DFT results

crystal & space group & system & theory & remark & defect formation energy [eV] \\
\hline
Pt5SSe4Te5 & P3m1 & neutral Te vacancy (site 4 of 5), 45-atom cell, from the pure elements & HSE06 & doubtful: it includes the strain energy of another functional's geometry & 1.11 \\
Pd$_3$Ge & I4/mcm & neutral $\mathrm{Vac_{Ge}}$ defect, Ge-rich environment, 32 atoms per supercell & PET-OMat-S (machine-learned potential) & - & 2.38 \\
Ni$_2$B & Pnma & neutral $\mathrm{O_{i}}$ defect, Ni-rich environment, 24 atoms per supercell & r²SCAN+rVV10 & doubtful: it includes the strain energy of another functional's geometry & 0.64 \\
RhIr$_4$La$_2$Ge$_3$ & P$\bar{4}$m2 & neutral $\mathrm{La_{Ir}}$ defect (site 3 of 3), 30-atom supercell, referenced to the pure elements & SCAN+rVV10 & doubtful: it includes the strain energy of another functional's geometry & 1.58 \\
ordered GeS$_{0.375}$Te$_{0.625}$ & Pm & neutral $\mathrm{Ge_{S}}$ defect (site 1 of 3), 32-atom supercell, referenced to the pure elements & HSE06 & doubtful: it includes the strain energy of another functional's geometry & 1.35 \\
ZnHgCd$_4$S$_6$ & P3m1 & neutral $\mathrm{Vac_{S}}$ defect (site 1 of 6), 36-atom supercell, referenced to the pure elements & r2SCAN & - & 3.15 \\
RuLa$_2$Ca & C2/m & neutral $\mathrm{H_{i}}$ defect, 24-atom supercell, referenced to the pure elements & HSE06 & doubtful: it includes the strain energy of another functional's geometry & -0.69 \\
Al$_4$AgCoRu$_2$ & R$\bar{3}$m & neutral $\mathrm{Ru_{Ag}}$ defect, 32-atom supercell, referenced to the pure elements & r2SCAN & - & -2.51 \\
Pd$_6$TiSc & P4/mmm & neutral $\mathrm{Vac_{Pd}}$ defect (next to 8 Pd and 4 Ti), 32-atom supercell, referenced to the pure elements & r2SCAN & - & 1.96 \\
Ca$_3$AsP$_2$ & P$\bar{6}$2m & neutral $\mathrm{As_{i}}$ defect, 36-atom supercell, referenced to the pure elements & PBEsol & - & 1.26 \\
Ir$_4$FeRu & Pmmm & neutral $\mathrm{Ru_{Ir}}$ defect (next to 4 Fe, 7 Ir and 1 Ru), 36-atom supercell, referenced to the pure elements & PBEsol & - & 0.12 \\
KLi6TaO6 & R-3m & neutral K vacancy, 56-atom cell, from the pure elements & HSE06 & doubtful: it includes the strain energy of another functional's geometry & 3.95 \\
WTaN & P3m1 & neutral $\mathrm{N_{i}}$ defect, 27-atom supercell, referenced to the pure elements & PET-MAD-S 1.6 (machine-learned potential) & - & -1.54 \\
ZrScLuO$_5$ & Cmc2$_1$ & neutral $\mathrm{Vac_{Sc}}$ defect, 32-atom supercell, referenced to the pure elements & r2SCAN & - & 14.53 \\
Pd$_4$RuTi$_3$ & P4/mmm & neutral $\mathrm{O_{i}}$ defect, 32-atom supercell, referenced to the pure elements & PBEsol & - & -2.08 \\
HgCd$_2$MgTe$_4$ & Pm & neutral $\mathrm{Vac_{Te}}$ defect (next to 1 Cd, 1 Hg and 2 Mg), 32-atom supercell, referenced to the pure elements & HSE06 & - & 2.35 \\
YAuGa6 & P4/mmm & neutral Au vacancy, 32-atom cell, from the pure elements & PET-OMat-S (machine-learned potential) & - & 0.78 \\
Pb$_2$PtCaO$_6$ & Cmmm & neutral $\mathrm{Ca_{Pb}}$ defect, 30-atom supercell, referenced to the pure elements & PBEsol & - & -3.44 \\
In3GaTeS3 & Pm & neutral S-on-Te antisite, 32-atom cell, from the pure elements & TM & doubtful: it includes the strain energy of another functional's geometry & -0.67 \\
InGa2P2Sb & Cm & neutral In-on-Ga antisite (next to 2 P and 2 Sb), 36-atom cell, from the pure elements & PBEsol & - & 0.48 \\
Zn$_2$HgPbTe$_4$ & Pmm2 & neutral $\mathrm{Vac_{Te}}$ defect (next to 2 Hg and 2 Zn), 32-atom supercell, referenced to the pure elements & LDA & doubtful: it includes the strain energy of another functional's geometry & 2.22 \\
Al$_4$Ni$_2$MoTi & Pmm2 & neutral $\mathrm{Vac_{Ni}}$ defect (next to 6 Al, 4 Ni and 2 Ti), 32-atom supercell, referenced to the pure elements & r2SCAN & - & 1.29 \\
Ag$_2$CaGe$_2$ & I4/mmm & neutral $\mathrm{Vac_{Ag}}$ defect, 25-atom supercell, referenced to the pure elements & PBEsol & - & 0.90 \\
VMo2TaS8 & Imm2 & neutral Ta-on-Mo antisite, 24-atom cell, from the pure elements & SevenNet-l3i5 (machine-learned potential) & doubtful: it includes the strain energy of another functional's geometry & -0.42 \\
La4SnPTe2 & P2/m & neutral Te-on-Sn antisite, 32-atom cell, from the pure elements & MACE-MPA-0 (machine-learned potential) & - & -1.89 \\
ζ-V$_2$O$_5$ & C2/m & neutral $\mathrm{H_{i}}$ defect, O-rich environment, 42 atoms per supercell & r2SCAN & - & -0.76 \\
CoCdC$_2$O$_6$ & R$\bar{3}$ & neutral $\mathrm{F_{i}}$ defect, 40-atom supercell, referenced to the pure elements & HSE06 & doubtful: it includes the strain energy of another functional's geometry & 0.89 \\
VTi$_4$ZrN$_6$ & P1 & neutral $\mathrm{Va_{Ti}}$ defect (site 4 of 4), 36-atom supercell, referenced to the pure elements & rev-vdW-DF2 & doubtful: it includes the strain energy of another functional's geometry & 2.80 \\
AuPd$_4$Pt$_3$ & C2/m & neutral $\mathrm{Pd_{Au}}$ defect, 32-atom supercell, referenced to the pure elements & r²SCAN+SOC & doubtful: it includes the strain energy of another functional's geometry & 0.07 \\
AgAuF$_6$ & P312 & neutral $\mathrm{Vac_{F}}$ defect, 24-atom supercell, referenced to the pure elements & PBEsol & - & 1.65 \\
Ge6SSe4Te & P3m1 & neutral Te vacancy, 48-atom cell, from the pure elements & N12 & doubtful: it includes the strain energy of another functional's geometry & 1.57 \\
In$_3$Au$_3$Sr & Pmmn & neutral $\mathrm{Vac_{Au}}$ defect (7-fold site), 28-atom supercell, referenced to the pure elements & r2SCAN & doubtful & 1.35 \\